Simulation summary

formula, symmetry, case, method, remark, result
cubic In₂O₃, -, "(V(In)–Mg(In)) defect complex, In sites: CN = 6 to O, d_avg = 2.18 Å, and CN = 6 to O, d_avg = 2.19 Å, M = 2 μB (q = 0), 1 μB (q = -1)", DD-r2SCAN, the host also self-traps holes; such values missed their lab check, vertical photoluminescence energy for hole capture at charge -1 0.63 eV
the aqueous half-reaction [TiOF(H2O)4]⁺ + e⁻ ⇌ [TiF(OH)2(H2O)3], -, -, LC-ωPBE-D3(BJ)/SMD//B3LYP-D4 with no outer waters and a literature proton hydration energy, the same calculation in ωB97M-V/SMD missed its lab check; the method's mean absolute error on like measurements is 0.44 V, E°_red (vs. SHE) -0.34 V
monoclinic (P21/c) ZrO2 with Sc on 3.12% of the cation sites and V on 3.12% of the cation sites, -, "stress-free, one quasi-random Zr30ScVO64 cell", GGA-PBEsol, not checked against measurements, "energy difference from the polar Pca2_1 phase, E − E(Pca2_1) -48.8 meV per formula unit"
"In-Ga-Zn oxide (amorphous, 1:3:2 metal atomic ratio)", -, "O atom (bonded to 1 Ga and 2 Zn at 1.85 to 1.91 Å), quenched structure 6, no defects", r2SCAN meta-GGA, such values missed their lab check; a learned potential made the glass, ¹⁷O NMR quadrupolar coupling parameter C_Q -3.47 MHz; asymmetry parameter of the nuclear quadrupole interaction 0.61
α-cristobalite SiO2(101) with 4.9 single silanols per nm², -, "band of the antisymmetric deformation of CH3 bonded to C (6 modes per cell) at the reacting site after the step O-HfCl3* + tBuOH → O-HfCl2(OtBu)* + HCl (earlier: HfCl4 binds at O-H and loses Cl as HCl), 1.6 nm² cell", r2SCAN+rVV10, not checked against measurements; the product may have lower forms, surface-normal component of the infrared intensity per cell 7.0 km/mol
NO at bare θ-TaN(0001) with Ta termination, -, "coverage 1.12 per nm², reacted: split into N (on Ta) and O (on Ta), 1 N-O bond opened", rev-vdW-DF2, "the same calculation in r2SCAN+rVV10 missed its lab check; the surface is metastable, as it has a lower form; other products may be lower", energy change on reactive adsorption of the gas-phase molecule (negative if exothermic) -9.14 eV
Ge vacancy near the interface of coherently strained Si₀.₅Ge₀.₅ on a Si(001) substrate, -, "z = 7.7 Å into Si₀.₅Ge₀.₅, with z = 0 at interface 1, site surrounded by 3 Ge and 1 Si nearest neighbours", HISS, one site in one model; shallow levels aren't counted; a nearby site is lower; a lower state of another sort isn't counted; the defect moves or rebonds away from this site, thermodynamically stable charge state for E_F at the Si₀.₅Ge₀.₅ valence band maximum 0.00 e; stable charge state for the Fermi level at the Si₀.₅Ge₀.₅ conduction band minimum -2 e
C-type Sc₂O₃, -, "point defect Ag(Sc), substitutional site 8a, coordination number 6 with O ligands, mean bond length at the site 2.12 Å", r2SCAN meta-GGA, the spin is unsure, unpaired electron count at charge +2 0.0; unpaired electron count at charge +1 1; unpaired electron count at charge -1 1; unpaired electron count at charge -2 0.0; Ag local moment for q = +1 (PAW sphere) 0.29 μ_B; Ag local moment for q = -1 (PAW sphere) 0.46 μ_B
the gas-phase ligand exchange IrCl(CO)3 + Si2H6 → IrH(CO)3 + SiH3SiH2Cl, -, -, r2SCAN-D4//ωB97X-D3(BJ), not checked against measurements, ΔH of reaction at 298 K -16.8 kJ mol⁻¹
the gas-phase protolysis MoH2(EtCp)2 + HCOOH → MoH2(EtCp)(HCOO) + EtCpH, -, EtCpH: 1-ethylcyclopentadiene, PBE0-D3(BJ)//ωB97X-D3(BJ), the same calculation in ωB97M-V missed its lab check on activation energies; the saddle lies below the separated products, activation enthalpy at 298 K relative to the separated reactants on the singlet surface 126.7 kJ mol⁻¹
the reaction Co(NO)* → Co* + NO* on Co/Si-terminated CoSi2(110), -, -, r2SCAN+rVV10//rev-vdW-DF2, this method puts whole depositions too far uphill, "reaction energy relative to isolated adsorbed species, without coadsorbate interactions -0.44 eV"
(0001)-oriented β-Si₃N₄ with 6.0 NH₂ and 6.0 NH surface species per nm², -, "band of the N-C stretch of CH2 bonded to C and N (mixed with the N-C stretch of CH3 bonded to N; the higher in wavenumber of 2 such; 3 modes per cell) at the reacting site after the step N-H* + Hf(NEtMe)4 → N-Hf(NEtMe)3* + HNEtMe, cell covering 1.5 square nanometres", GGA-PBEsol, the product may have lower forms, average length of the stretching bonds 1.449 Å
gas-phase reaction Y(NMe2)3 + NH3 → Y(NH2)(NMe2)2 + HNMe2, -, -, ωB97M-V//PBE0-D3(BJ), not checked against measurements; the saddle lies below the separated products; the reactants first form a complex; the barrier from the reactants' complex may be much higher, one-step Gibbs free energy barrier at 298 K and 1 bar relative to the separated reactants -13 kJ mol⁻¹; one-step Gibbs free energy barrier at 500 K and 1 bar relative to the separated reactants 17 kJ mol⁻¹
antipolar Pbca phase of Hf₀.₅Zr₀.₅O₂ with 6.25% Sn substitution on the cation sublattice, -, "Hf₁₅Zr₁₅Sn₂O₆₄ SQS supercell, one configuration, matched to the polar phase's (001) plane at -2% biaxial strain, own lowest-energy orientation", r2SCAN+rVV10, -, "mean Sn charge state from Bader partitioning, positive for electron loss 2.60 e; mean Hf charge state from Bader partitioning, positive for electron loss 2.73 e; mean Zr charge state from Bader partitioning, positive for electron loss 2.69 e; mean O charge state from Bader partitioning, positive for electron loss -1.35 e"
zinc-blende GaP, F-43m, "Cu on Ga's site, charge -1, spin 1/2, about C1 symmetry, nucleus: P with 1 Cu at 2.29 Å and 3 Ga at 2.32 to 2.35 Å, 2.29 Å from the atom with the most spin", HSE06 hybrid DFT, -, spin density integrated over the atom's Voronoi cell 0.052 electrons; s-orbital spin population in the atom's PAW sphere 0.003 electrons; site-projected net spin of p character (PAW sphere) 0.030 electrons; atomic d spin population ρ_d (PAW sphere) 0.001 electrons
Al(N(CH₃)₂)F_ads → Al(N(CH₃)₂)_ads + F_ads on NiAl(100) (Al termination), -, -, RPBE//rev-vdW-DF2, -, reaction barrier measured from the adsorbed reactant 0.72 eV